{"formula": "aluminium nitride", "case": "nitrogen-scandium pair (N_i–Sc_Al), charge +1, spin 1, about Cs symmetry, nucleus: Sc with 6 N at 2.02 to 2.55 Å, part of the defect, 2.14 Å from the atom with the most spin", "xc": "HSE", "Voronoi atomic spin population ρ [electrons]": 0.057, "local s-channel spin population (PAW-sphere projection) [electrons]": 0.001, "atomic p spin population ρ_p (PAW sphere) [electrons]": 0.005, "d contribution to the site's PAW-sphere spin magnetisation [electrons]": 0.052}